First-principles data

We ran r2SCAN+U on Na4MnO4 [P-1] (remark: the magnetic order is undecided) and found that its magnetic moment is 0.33 μB/atom.
When dilute-limit Cu incorporation in orthorhombic HfTa₅Mo₆ [Immm] is calculated with DFT (r2SCAN), the heat of solution of Cu is 0.16 eV, the heat of solution of Cu at saturation is 0.98 eV, the change of volume by one atom of Cu is -2.3 Å³ and the excess of the heat at saturation over that from the element is 0.83 eV.